First-principles data

Q: What does r2SCAN+rVV10 give for the reaction Ru(EtCp)2 → C14H17Ru* + H* (by C-H scission; Ru(EtCp)2 = bis(ethylcyclopentadienyl)ruthenium) at a full inhibitor layer of (diethylamino)trimethylsilane (bound by SiMe3(NEt2) → SiC7H18N* + ½ H2; 1.9 per nm²) on bare Ru(0001) (1.57 nm² cell) (remark: the inhibitors move aside, over an unknown barrier)?
A: The q$_{Bader}$ of the reacting Ru atom at the transition state is 0.07 e, the q$_{Bader}$ of the reacting C atom at the transition state is -0.17 e and the q$_{Bader}$ of the reacting H atom at the transition state is -0.04 e.